Computed values

Within DFT-r2SCAN, F on O's site next to a vacancy of O in α-Al2O3 [R-3c] is found to have a triple donor level (2+/3+) above Ev of 2.28 eV, a double donor level (+/2+) above Ev of 2.86 eV, a donor level (0/+) above Ev of 5.90 eV and an acceptor level (-/0) above Ev of 6.42 eV.
Within DFT-HSE06, Al on Hf's site next to S on O's site in monoclinic HfO2 [P21/c] (remark: the host may rearrange around Al_Hf–S_O(+5); Al_Hf–S_O(+5) may not be converged; a level of Al_Hf–S_O may be missing) is found to have a transition level (3+/5+) above Ev of 0.87 eV and a transition level (3+/5+) below Ec of 4.82 eV.
N on O's site next to a vacancy of O in rutile SnO2 [P42/mnm] was studied in DFT-r2SCAN (remark: N_O–v_O(+6) may not be converged; the host may rearrange around N_O–v_O(+6)), where its transition level (2+/6+) above Ev equals -0.80 eV.
Li vacancy in LiTbSe2 [R-3m] was studied in r2SCAN with HSE06 band edges (remark: further charges may be stable; 4f levels left out), where its acceptor level (-/0) above Ev equals 0.03 eV and its acceptor level (-/0) below Ec equals 2.28 eV.